First-principles data

| Compound | Symmetry | System | Theory | Result |
|---|---|---|---|---|
| ZnBe$_{4}$Se$_{4}$S | P2$_{1}$ | (301) surface plane | r²SCAN+rVV10 | γ$_{surf}$ 0.63 J m-2 |
| CdIn35Bi35O | Pm | - | r²SCAN+rVV10 | modulus of rigidity (G) 16 GPa; Young's modulus E 42 GPa |
| GaSnSbO$_{6}$ | P4$_{2}$nm | - | LDA | net magnetic moment μ 0.00 Bohr magnetons per atom |
| BaNi$_{4}$O$_{8}$ | R$\bar{3}$m | - | a learned potential, on slabs that it relaxed and DFT didn't | mean surface energy γ of the equilibrium morphology (slabs relaxed by ML force field, not by DFT) 0.88 J m-2; percentage area of the dominant form in the equilibrium habit, from slabs optimised with a machine-learned interatomic potential and not DFT 58 %; equilibrium morphology flatness from MLFF-optimised slabs without DFT re-optimisation 1.15; elongation of the equilibrium crystal shape from slabs relaxed with a machine-learned potential rather than DFT 1; Wulff particle sphericity Ψ (surface slabs relaxed by a machine-learning force field, not DFT) 0.90 |
| HgF$_{2}$·H$_{2}$O | P2$_{1}$/c | - | r²SCAN | modulus of rigidity (G) 11 GPa; Young's modulus E 28 GPa |
| CsVTeO$_{6}$ | Ima2 | neutral vacant oxygen site | r²SCAN | vacancy-induced change in total magnetic moment 0.00 μ_B |
| LuCuO$_{3}$ | Pnma | (100) surface plane | r²SCAN+U+rVV10 | VBM depth below vacuum 6.37 eV |
| ilmenite-type MnGeO3 | R-3 | - | r²SCAN+U | net magnetic moment μ 0.00 Bohr magnetons per atom |
| Cu$_{16}$Hg$_{8}$Si$_{7}$PoTe$_{32}$ | P$\bar{4}$2m | - | HSEsol | ρ 6.67 g/cm³; energy above the convex hull of competing phases 13 meV per atom |
| CuMgBeAlS$_{4}$ | Pc | - | r²SCAN | modulus of rigidity (G) 36 GPa; Young's modulus E 93 GPa |
| MgIn$_{2}$N$_{2}$ | R$\bar{3}$m | - | r²SCAN | elongation of the Wulff polyhedron 1.38; equilibrium morphology flatness 1; percentage of total facet area from the dominant form in the equilibrium morphology 97 %; weighted surface energy of the Wulff shape 0.92 J m-2; nanoparticle formation energy (size 5 nm) -0.228 eV/atom; equilibrium morphology sphericity 0.80 |
| HgCd$_{3}$Te$_{4}$ | I$\bar{4}$2m | - | r²SCAN+rVV10 | incompressibility 43 GPa |